Calculated properties

tetragonal Hf2Sn (I4/mcm, no. 140), arsenic atom occupying a tin lattice site (As_Sn), 1 in 8 | DFT-PBEsol | substitution energy -1.34 eV
(110) L10 NiFe surface (P4/mmm, no. 123), 7.0 Å film | EAM (force field) | surface energy 1.70 J/m2
NbIr3 (Pm-3m), Na substituting for Ir, 1 in 24 | hybrid DFT (HSE06) | substitution energy 4.24 eV
tetragonal MnFe2Al (I4/mmm, no. 139) | MS1 (remark: doubtful: the cells may be in different spin or electronic states, so their differences needn't come from the stated change) | largest spin moment on one atom 2.103 μB